DFT-PBEsol run on Zn2HfZrO6 (Fm-3m) finished: E_form = -1.97 eV atom⁻¹
DFT-PBEsol run on Sc2GeSiO7 (Cm) finished: V/N = 11.9 Å³ per atom